monoclinic IrOsSbTeSeS (space group P2<sub>1</sub>), (1 0 0) slab; r2SCAN+rVV10; E<sub>surf</sub>: 1.40 J/m2
cubic HfNb<sub>3</sub>C<sub>3</sub> (space group I4<sub>1</sub>32), neutral carbon vacancy; r2SCAN meta-GGA; change in net magnetic moment per vacancy: 0.00 μB
trigonal NaLiZnTe<sub>2</sub> (space group P3m1); r2SCAN meta-GGA; net magnetization: 0.00 Bohr magnetons per atom
trigonal Ba<sub>2</sub>Zr<sub>7</sub>O<sub>16</sub> (space group P-31c); r2SCAN meta-GGA; net magnetization: 0.00 Bohr magnetons per atom
BiAl3Te6 (space group P-31m); r2SCAN+rVV10; calculated E<sub>g</sub>: 1.10 eV
kesterite Ag<sub>2</sub>CdSnSe<sub>4</sub>, (1 1 0) slab; r2SCAN+rVV10 (remark: may be polar); E<sub>surf</sub>: 0.53 J/m2
rhombohedral Mg<sub>26</sub>SnAs<sub>18</sub> (space group R-3m); r2SCAN+rVV10; atomic volume: 21.3 Å³ per atom
LaGdSiO5 (space group P21/c); r2SCAN+U, at the excited state's structure; energy gap from the Ce³⁺ 5d level up to the bottom of the conduction band: 0.73 eV
orthorhombic Fe<sub>2</sub>PtB<sub>2</sub> (space group Cmmm); r2SCAN meta-GGA; atomic volume: 9.9 Å³ per atom
orthorhombic Y<sub>3</sub>MoO<sub>7</sub> (space group C222<sub>1</sub>), (0 1 1) slab; r2SCAN+U; energy of adsorption E<sub>ad</sub> of H bound to an anion: -0.91 eV
orthorhombic Sc<sub>3</sub>CoPt<sub>2</sub> (space group Cmmm); r2SCAN meta-GGA; net magnetization: 0.18 Bohr magnetons per atom
GdMg7Hg24SbTe31 (space group R3m); r2SCAN+rVV10; bulk modulus: 38 GPa
Rb2MgSb4O12 (space group R-3); HSE06 hybrid DFT; calculated direct band gap: 4.44 eV
LaCu5Sn (space group Pnma); r2SCAN meta-GGA; density ρ: 8.48 g/cm³; E<sub>hull</sub> (compound itself excluded from the hull): 30 meV/atom; E<sub>coh</sub>: 4.07 eV/atom; DOS at the Fermi level: 0.28 per eV per atom
Co2TiGe (space group Fm-3m); r2SCAN meta-GGA; density ρ: 8.11 g/cm³; E<sub>hull</sub> (compound itself excluded from the hull): -51 meV/atom; E<sub>coh</sub>: 4.99 eV/atom; DOS at the Fermi level: 0.20 per eV per atom
monoclinic ZnAl<sub>2</sub>Te<sub>2</sub>Se<sub>2</sub> (space group C2); r2SCAN+rVV10; G: 25 GPa; elastic modulus (E): 61 GPa